Computed values

O on the N site at the 180° domain boundary on the (11-20) plane in wurtzite GaN, the armchair inversion boundary, charge +1, one defect per 114 Å² of wall, wall moving held flat by r²SCAN+rVV10 (remark: not checked against measurements) → barrier for the same area of wall without the defect 2.263 eV
Gd_Hf at the 180° domain wall on (110) in polar orthorhombic Hf0.5Zr0.5O2 (space group Pca2_1), with the tetragonal pattern reversed and the polar layers in register, cations ordered in planes that alternate along c, charge -1, defect at (0, 0, 0) of the non-polar parent's cell, one defect per 74 Å² of wall, wall moving with oxygen crossing the cation plane by PBEsol on r²SCAN+rVV10 geometries (remark: not checked against measurements; depends on the cell's width) → barrier for the same area of wall without the defect 0.256 eV
B in place of Zn at the 180° domain wall on (21-30) in wurtzite ZnO, an IDB* with a kink every 2½ cells, whose step moves those kinks, charge +1, one defect per 89 Å² of wall by HSE06 on r²SCAN+rVV10 geometries (remark: not checked against measurements) → barrier for the same area of wall without the defect 0.486 eV
Gd_Zr at the 180° domain wall on (100) in polar orthorhombic ZrO2 (space group Pca2_1), with the tetragonal pattern kept and the polar layers in register, charge -1, defect at (0, 0, 0) of the non-polar parent's cell, one defect per 51 Å² of wall, wall moving with oxygen staying in its cation tetrahedron by r²SCAN+rVV10 (remark: not checked against measurements; depends on the cell's width) → barrier for the same area of wall without the defect 0.171 eV
Zn on the Al site at the 180° domain boundary on the (10-10) plane in wurtzite AlN, the zigzag inversion boundary IDB*, charge -1, one defect per 185 Å² of wall, wall moving held flat by r²SCAN on r²SCAN+rVV10 geometries (remark: not checked against measurements) → barrier for the same area of wall without the defect 6.017 eV
Al on the Zr sublattice paired with a missing O atom at the 180° ferroelectric domain wall on (010) in polar orthorhombic (Pca2₁) ZrO2, with the tetragonal pattern kept and the polar layers in register, charge +1, defect at (0, 0, 0) and (0.25, -0.25, -0.25) of the non-polar parent's cell, 3-fold O site, one defect per 54 Å² of wall, wall moving with oxygen staying in its cation tetrahedron by LDA on r²SCAN+rVV10 geometries (remark: not checked against measurements; may be far too low, as this method favours a form midway through the step) → barrier for the same area of wall without the defect 0.174 eV
Si on the Hf sublattice paired with a missing O atom at the 180° ferroelectric domain wall on (100) in polar orthorhombic (Pca2₁) HfO2, with the tetragonal pattern reversed and the polar layers in register, charge 0, defect at (0, 0, 0) and (0.25, -0.25, 0.25) of the non-polar parent's cell, 3-fold O site, one defect per 51 Å² of wall, wall moving with oxygen crossing the cation plane by r²SCAN on r²SCAN+rVV10 geometries (remark: not checked against measurements) → barrier for the same area of wall without the defect 0.090 eV